DFT results

We ran DFT-r2SCAN on tin-119 Mössbauer spectra of Sn2RuLa8 (space group C2/m) and found that its Sn Mössbauer shift δ (w.r.t. CaSnO3 or SnO2) is 1.80 mm/s, its quadrupole splitting ΔEQ of Sn is 0.50 mm/s, its electric field gradient Vzz at Sn is -5.38 ×10²¹ V/m² and its asymmetry parameter of the electric field gradient at Sn is 0.85. We ran r2SCAN+rVV10 on the 119Sn Mössbauer spectrum of BaCuSnSb (space group Cmcm) and found that its Sn Mössbauer shift δ (w.r.t. CaSnO3 or SnO2) is 2.11 mm/s, its quadrupole splitting ΔEQ of Sn is 1.52 mm/s, its electric field gradient Vzz at Sn is -18.3 ×10²¹ V/m² and its asymmetry parameter of the electric field gradient at Sn is 0.00.